Computed values

## (01-12)-oriented Ca3 Hg1 Pt8 surface (R3m)
r²SCAN+rVV10 results
E_surf: 1.73 J m⁻²

## (0 1 0)-oriented Ca1 O6 Sr2 W1 surface (P21/c)
r²SCAN results
remark: perhaps lowered by a distortion
E_surf: 1.12 J m⁻²

## NiIr3Ge4 (Pm), (001) surface, no spin
r²SCAN results
E_surf: 1.69 J m⁻²

## (0 0 1)-oriented Hf2 N4 Zr1 surface (Cmcm), alternate slab termination
r²SCAN results
remark: may be polar
E_surf: 1.89 J m⁻²

## Ca7PbTi8O24 (I-4m2), (114) surface
r²SCAN results
E_surf: 1.18 J m⁻²

## (1 3 0)-oriented As1 C1 V3 surface (Cmcm)
r²SCAN+rVV10 results
E_surf: 1.63 J m⁻²

## (1 0 -1)-oriented Al1 N3 Zr6 surface (P21/m)
r²SCAN results
E_surf: 1.75 J m⁻²

## (10-11)-oriented N1 O1 Zr3 surface (R-3)
r²SCAN results
E_surf: 1.88 J m⁻²

## (10-11)-oriented O6 Ta3 Ti1 surface (R-3)
r²SCAN+rVV10 results
E_surf: 1.16 J m⁻²

## (1 0 0)-oriented In8 La1 Sc7 Se16 surface (C2/m)
r²SCAN results
E_surf: 0.35 J m⁻²

## (1 0 0)-oriented N1 S3 Tb3 surface (Pnma)
r²SCAN+D4 results
E_surf: 0.62 J m⁻²

## (1 0 -1)-oriented S6 Sb3 Te1 surface (P21/m)
r²SCAN+rVV10 results
remark: perhaps lowered by a distortion
E_surf: 0.28 J m⁻²

## (4 1 1)-oriented Bi3 La4 surface (I-43d)
r²SCAN+rVV10 results
E_surf: 0.95 J m⁻²

## (1 1 1)-oriented calcium ferrite-type CaAl2O4 surface (Pnma)
r²SCAN results
E_surf: 1.66 J m⁻²

## (1 1 1)-oriented Nd1 Pd3 S4 surface (Pm-3n)
r²SCAN results
E_surf: 0.89 J m⁻²

## (3 1 1)-oriented Al16 Fe7 Ti6 surface (Fm-3m)
r²SCAN results
E_surf: 2.02 J m⁻²